Computed values

| Crystal | Symmetry | Method | Remark | N(E) within ~0.2 eV of E_F [states/eV per atom] | Isotropically averaged Drude plasma energy [eV] |
|---|---|---|---|---|---|
| ZrSiSb2 | Amm2 | r²SCAN | doubtful | 0.108 | 2.408 |